Calculated properties

Calculations on monoclinic AuSi7C8 (Cm) (far pair) with DFT (PBEsol) yield a pair interaction energy E_int (negative values indicate attraction) of -1.896 eV.

Calculations on hexagonal zirconium nickel palladium antimonide (Zr4Ni7PdSb4) (P-6m2) (close pair) with PET-MAD-S 1.6 (machine-learned potential) yield a pair interaction energy E_int (negative values indicate attraction) of 0.013 eV.

With MS-PBEl, we obtain for monoclinic Ta-V-Mo compound Ta9VMo6 (Cm) (far pair) (remark: doubtful: it includes the strain energy of another functional's geometry) a pair interaction energy E_int (negative values indicate attraction) of -0.074 eV.

Calculations on orthorhombic Ti-Ag-Al-Fe compound Ti4Ag2Al9Fe (Cmmm) (middle pair) with rMS-RPBEl (remark: doubtful: it includes the strain energy of another functional's geometry) yield a pair interaction energy E_int (negative values indicate attraction) of 0.136 eV.

Calculations on monoclinic Pt3Pd3S11Cl (C2/m) (middle pair) with r2SCAN meta-GGA (remark: doubtful: it includes the strain energy of another functional's geometry) yield a pair interaction energy E_int (negative values indicate attraction) of 0.424 eV.

With rVV10, we obtain for Nb3W9S16Cl2Te6 (P3) (close pair) (remark: doubtful: the cells may differ in a second way, such as a distortion that only some of them made, so their differences needn't come from the stated change) a pair interaction energy E_int (negative values indicate attraction) of 0.612 eV.

Calculations on Pd7AuNi4Zn4 (Immm) (close pair) with PET-OMat-S (machine-learned potential) (remark: doubtful: the cells may differ in a second way, such as a distortion that only some of them made, so their differences needn't come from the stated change) yield a pair interaction energy E_int (negative values indicate attraction) of -0.207 eV.

With HSE12s, we obtain for triclinic Ta3Re3S11Cl (P1) (close pair) (remark: doubtful: it includes the strain energy of another functional's geometry) a pair interaction energy E_int (negative values indicate attraction) of 0.554 eV.

With MS0, we obtain for orthorhombic Sc2Cu2Hf2AsS7 (Pmc21) (far pair) (remark: doubtful: it includes the strain energy of another functional's geometry) a pair interaction energy E_int (negative values indicate attraction) of -0.018 eV.

With SevenNet-0 (machine-learned potential), we obtain for Ca2Au4SO7 (C2) (far pair) a pair interaction energy E_int (negative values indicate attraction) of 0.211 eV.

With r2SCAN meta-GGA, we obtain for triclinic Cu10In5B5Se18Br2 (P1) (far pair) a pair interaction energy E_int (negative values indicate attraction) of -0.689 eV.

With PET-OMat-S (machine-learned potential), we obtain for monoclinic Ga2Al5SiP2Sb6 (Cm) (close pair) a pair interaction energy E_int (negative values indicate attraction) of 0.213 eV.

Calculations on orthorhombic Sc-Zn-Pt compound Sc4ZnPt7 (Imm2) (middle pair) with r2SCAN meta-GGA (remark: doubtful) yield a pair interaction energy E_int (negative values indicate attraction) of 0.519 eV.

Calculations on monoclinic Re3Cl8F (C2/m) (middle pair) with r2SCAN meta-GGA (remark: doubtful: it includes the strain energy of another functional's geometry) yield a pair interaction energy E_int (negative values indicate attraction) of 0.194 eV.

Calculations on monoclinic hafnium zinc cobalt nitride (Hf6Zn5CoN2) (Cm) (close pair) with r2SCAN meta-GGA yield a pair interaction energy E_int (negative values indicate attraction) of 0.163 eV.

With HSE06 hybrid DFT, we obtain for rhombohedral Mg12CSe11 (R3) (far pair) (remark: doubtful: it includes the strain energy of another functional's geometry) a pair interaction energy E_int (negative values indicate attraction) of -0.236 eV.